At the CHGNet 0.3.0 (machine-learned potential) level, SnWO5 (space group Pmm2) (remark: doubtful) shows a bulk modulus of 154 GPa.
According to r²SCAN, ordered Cs0.5Rb0.5H (space group P4/mmm) has a bulk modulus of 15 GPa.
At the PET-OMAD-S (machine-learned potential) level, MgCd2ZnTe4 (space group Pm) shows a bulk modulus of 41 GPa.
At the MACE-MPA-0 (machine-learned potential) level, KBiO2 (space group R-3m) (on the lattice of RbBiO2) shows a bulk modulus of 51 GPa.
At the SevenNet-0 (machine-learned potential) level, Fe13Si3 (space group Pm-3m) shows a bulk modulus of 174 GPa.
According to EAM (force field), CoAg3 (space group Pmmm) has a bulk modulus of 122 GPa.
According to MACE-MPA-0+D3(BJ) (machine-learned potential), ordered Ga0.5Al0.5Sb (space group Cm) has a bulk modulus of 58 GPa.
According to MACE-MPA-0 (machine-learned potential), AuPd3Sn4 (space group C2/m) has a bulk modulus of 86 GPa.
According to MACE-MPA-0 (machine-learned potential), Th2CoN3 (space group Immm) has a bulk modulus of 185 GPa.
At the GGA-PBEsol level, CuAu-type In0.5Ga0.5As shows a bulk modulus of 63 GPa.
According to GGA-PBEsol, lithium indium telluride (space group P3m1) has a bulk modulus of 24 GPa.
According to GGA-PBEsol, EuBi3 (space group P4/mmm) has a bulk modulus of 53 GPa.